{"formula": "TiIrRhIn", "sg": "I-4m2", "case": "-0.5% biaxial strain in the (001) plane", "xc": "hybrid DFT (HSE06)", "softest optical mode frequency at q = 0 (negative if unstable) [cm-1]": 141.8}